Task: estimate the LDA result for (Al, F) co-doped rutile TiO<sub>2</sub> with 1 Al replacing Ti and 1 F replacing O in 8 formula units (pseudomorphic (101) film on SnO<sub>2</sub>, lowest-energy arrangement identified, space group P1, parent rutile axes, single-domain constant-strain response at 0 K) (remark: the same calculation in r2SCAN+rVV10 missed its lab check; for one orientation of the dopants; the cell is polar, so this may be a frozen ferroelectric's response; undoped rutile TiO2 comes out much too soft).
Answer: relative permittivity normal to the film between −1 and +1 MV/cm 92.6, electric-field-induced polarisation at 1 MV/cm along the stiffer of the two film-normal directions 8.00 μC cm⁻² and out-of-plane W<sub>st</sub> at 1 MV/cm (stiffer field polarity) 4.03 J/cm³

Task: estimate the RPBE//rev-vdW-DF2 result for PH<sub>2</sub> adsorbed on the Al/Co-terminated CoAl(110) surface (remark: the same calculation in rev-vdW-DF2 missed its lab check).
Answer: reaction energy of formation from gaseous PH<sub>3</sub> and gaseous H<sub>2</sub> -1.53 eV

Task: estimate the r²SCAN+rVV10 result for the reaction [CHO2]* + Hf(NMe2)4 → NMe2* + [CHO2]Hf(NMe2)3* (Hf(NMe2)4 = tetrakis(dimethylamido)hafnium) at a full inhibitor layer of HCOOH (bound by HCOOH → CHO2* + ½ H2; 7.4 per nm²), less one molecule per cell, on bare (110) face of tungsten (in-plane cell area 1.48 nm²) (remark: not checked against measurements; an unconfirmed saddle).
Answer: apparent barrier (transition state vs. separated reactants) 0.91 eV and barrier height measured from the adsorbed state 1.86 eV

Task: estimate the transition-state theory on PBE0-D3(BJ) result for the gas-phase reaction Ge(NEt2)4 + H2S → Ge(NEt2)3(SH) + HNEt2 (remark: not checked against measurements; a lower saddle may have been missed; the barrier from the reactants' complex may be much higher).
Answer: log10 of the pseudo-first-order rate constant in s⁻¹ at 100 Pa of co-reactant and 200 °C -9.2, log10 of the pseudo-first-order rate constant in s⁻¹ at 100 Pa of co-reactant and 300 °C -7.3 and log10 of the pseudo-first-order rate constant in s⁻¹ at 100 Pa of co-reactant and 400 °C -6.0